Calculated properties

In experiments on Pb2Cu(BO3)2 (P21/c), the density is 7.172 g/cm³ (X-ray density). At the r²SCAN+rVV10 level, Pb2Cu(BO3)2 (C2/m) shows a density of 7.31 g/cc, a formation energy ΔE$_{cp}$ relative to the most competing phases of 14 meV per atom and a cohesive energy per atom of 5.48 eV per atom.
At the r2SCAN meta-GGA level, PaNiP (P-6m2) shows a formation energy from the elements of -1.2 eV per atom.